Calculated properties

rev-vdW-DF2 gives the reaction Ru(PhEt)(chd)* → Ru(PhEt)* + chd* on Ru(0001) precovered with 0.6 PhEt per nm² (1.59 nm² cell, PhEt: ethylbenzene, chd: 1,3-cyclohexadiene) (remark: this method missed its lab check on clean surfaces' barriers; the barrier may be too high, as the path starts above the reactants' lowest state; the clean surface's value is doubtful; further bonds break past the saddle; it binds differently on the clean surface) a ΔETS relative to the clean surface (gas-phase reference for both) of 2.57 eV.
rev-vdW-DF2 predicts that the reaction Rh(hfac)(CO)2* → Rh(hfac)(CO)* + CO* on Rh(211) precovered with 5.6 CO per nm² (1.78 nm² cell, hfac: hexafluoroacetylacetonate) (remark: this method missed its lab check on clean surfaces' barriers; it binds differently on the clean surface) has a ΔETS relative to the clean surface (gas-phase reference for both) of 1.49 eV.
r2SCAN+rVV10//rev-vdW-DF2 predicts that *CO2 → *CO + *O on Ir(211) predosed with oxygen to 9.1 atoms nm⁻² (A = 1.09 nm²) (remark: the same calculation in rev-vdW-DF2 missed its lab check on clean surfaces' barriers; the layer has a lower arrangement that the search missed; the layer rearranges into a higher form than its reference, and a lower one may exist; the search may have missed a lower arrangement of the layer; it binds differently on the clean surface) has a ΔETS relative to the clean surface (gas-phase reference for both) of 0.95 eV.
optB88-vdW//rev-vdW-DF2 predicts that the reaction NH3* → NH2* + H* on Mo(321) precovered with 1.2 PhEt per nm² (1.67 nm² cell, PhEt: ethylbenzene) (remark: the same calculation in rev-vdW-DF2 missed its lab check on clean surfaces' barriers; the clean surface's cell may differ in width) has a ΔETS relative to the clean surface (gas-phase reference for both) of 0.07 eV.